Simulation summary

Q: What does DFT-r2SCAN give for a dilute Zn impurity in NbSi [Cmcm, no. 63]?
A: The solution energy of Zn relative to its pure element is 0.19 eV, the heat of solution of zinc at its solubility limit is 0.19 eV and the misfit volume of Zn is 1.6 Å^3.

Q: What does DFT-r2SCAN give for a dilute Zn impurity in MgSi [P2_1/m, no. 11]?
A: The solution energy of Zn relative to its pure element is -0.01 eV, the heat of solution of zinc at its solubility limit is 0.09 eV and the misfit volume of Zn is 0.7 Å^3.